1. ordered Mg0.75Zn0.25O [Pm-3m]: r²SCAN net magnetic moment μ 0.0 μ_B/atom